Ca$_4$ZnAl [P4/mmm] by SCAN (remark: doubtful: it includes the strain energy of another functional's geometry) → formation energy -0.17 eV/atom
ordered MgPbSe$_{1.5}$Te$_{0.5}$ [Cm] by PBEsol (remark: without LO-TO splitting) → highest zone-center phonon 232 cm-1
SrAgPt$_2$Sn [I$\bar{4}$m2] by r²SCAN → formation energy -0.61 eV/atom
KGe$_2$H$_3$O$_5$ [P1] by HSE06 → bulk modulus 37 GPa
BaSr$_2$Tl$_3$S$_3$Cl$_3$ [Cm], +2% biaxial strain in the (001) plane, other dimensions held by HSE06 → calculated smallest direct gap 3.332 eV
ordered Sc$_{0.4}$Ga$_{0.2}$Al$_{0.4}$N [R3m] by PBEsol → formation energy -1.33 eV/atom
TiTaC [I4$_1$md] by SevenNet-l3i5 (machine-learned potential) → bulk modulus 166 GPa
AgGeSiAs3 [P1] by PBEsol → lattice constant a 3.938 Å, lattice constant b 5.833 Å, lattice constant c 6.925 Å, density 5.246 g/cm³, mean distance to the nearest neighbour 2.398 Å, mean distance from As to its 4 nearest neighbours 2.460 Å
MgCdZn3O5 [R3m] by PBEsol → calculated band gap 0.50 eV
CoNi$_7$ [Fm$\bar{3}$m] by r²SCAN → lowest optical phonon at the zone centre (negative if imaginary) 148.1 cm⁻¹
TlSb2O4Br [P4/mmm] by TASK → electron effective mass 0.47 m_e
SiBiS$_3$ [P$\bar{3}$1m] by r²SCAN+rVV10 → volume 24.4 Å³/atom
Zn$_7$Al [P$\bar{6}$m2] by MS0 → density of states within about 0.2 eV of the Fermi level 0.251 states/eV per atom
Cs$_2$MoOBr$_5$ [I4mm] by r²SCAN → hole mass (harmonic mean over directions) 2.434 m_e, largest spin moment on one atom 0.475 μB
IrCuGa$_4$ [P4/mmm] by PBEsol → resistivity times mean free path, ρλ (in the basal plane) 8.485 10⁻¹⁶ Ω m², resistivity times mean free path, ρλ (along c) 9.585 10⁻¹⁶ Ω m², Poisson's ratio (Hill average) 0.401, longitudinal speed of sound in a polycrystal 4.024 km/s, transverse speed of sound in a polycrystal 1.638 km/s, elastic Debye temperature 217.6 K
Ge$_3$HfO$_8$ [C2/m] by PET-OMAD-S (machine-learned potential) (remark: without LO-TO splitting) → highest zone-center phonon 797 cm-1